DFT results

formula, case, method, remark, highest H vibrational frequency in the harmonic approximation [cm^-1], q_Bader(H) [e]
interstitial hydrogen in amorphous indium silicon oxide (In:Si = 5:1), "charge -1, with H bonded to In at 1.84 Å, In at 1.85 Å, and 2.53 Å from the nearest O", r2SCAN meta-GGA, a learned potential made the glass; this method's wavenumbers just missed their lab check, 1686, -0.44